Computed values

Crystal & System & Functional & Remark & IR intensity per cell with the field normal to the surface [km/mol] \\
\hline
NH$_{2}$/NH-terminated β-Si$_{3}$N$_{4}$(0001) (6.0 NH$_{2}$ nm⁻², 6.0 NH nm⁻²) & band of the symmetric N-H stretch of weakly hydrogen-bonded NH2 bonded to Si (one mode per cell) at the reacting site after the step N-H* + Hf(NMe2)4 → N-Hf(NMe2)3* + HNMe2, in-plane cell area of 1.5 nm² & r²SCAN+rVV10 & not checked against measurements; the product may have lower forms & 9.9 \\
amorphous SiO$_{2}$ surface carrying 4.1 × 10¹⁴ OH/cm² & band of the bend of OH bonded to Si (mixed with the Si-O stretch of OH bonded to Si; the 2nd highest in wavenumber of 3 such; 2 modes per cell), in-plane cell area of 1.5 nm² & PBEsol & not checked against measurements; one small patch, and a learned potential made the glass & 200 \\
(110)-oriented silicon with hydrogen surface termination outside the reaction site & band of the wag of AsH2 bonded to Si (one mode per cell) at the reacting site after the step AsH3(g) → AsH2* + H* (at two bonded surface atoms (bare Si and bare Si)), in-plane cell area of 1.3 nm² & PBEsol & not checked against measurements; the product may have lower forms & 3.3 \\
hydroxylated monoclinic HfO$_{2}$($\bar{1}$11) with terminal and bridging OH densities of 2.3 and 2.3 nm⁻² respectively & band of the scissor of CH2 bonded to C and Si (one mode per cell) at the reacting site after the step O-H* + Si(nPr)Cl3 → O-Si(nPr)Cl2* + HCl, in-plane cell area of 1.3 nm² & PBEsol & not checked against measurements; the product may have lower forms & 1.3 \\